DFT results

Task: estimate the rSCAN result for Ca2Ag5Al2 (#123) (remark: doubtful).
Answer: average DOS within approximately ±0.2 eV of the Fermi level 0.457 states/eV per atom

Task: estimate the AK13 result for Bi2WO6 (#12) (remark: doubtful).
Answer: harmonic average of the effective mass of holes over crystal directions 2.301 m₀

Q: What does optB88-vdW give for RuPt (Pmma) (on the lattice of FePt)?
A: The average DOS within approximately ±0.4 eV of the Fermi level is 1.336 states/eV per atom.

Task: estimate the r²SCAN result for Sc3C2 (R-3m).
Answer: cell volume per atom 17 A^3/atom